We ran MACE-MPA-0 (machine-learned potential) on CsTlHg<sub>2</sub>Sb<sub>2</sub> (P-3m1) and found that its ΔE<sub>f</sub> is -0.2 eV atom⁻¹.